Simulation summary

formula  space group  system  theory  phonon thermal conductivity in the a direction inside one 100 nm grain [W/mK]  b-axis lattice thermal conductivity of a single 100 nm grain [W/mK]  phonon thermal conductivity in the c direction inside one 100 nm grain [W/mK]
Ag2TiTeO6  R3  at 300 K  r2SCAN  1.7  1.7  0.72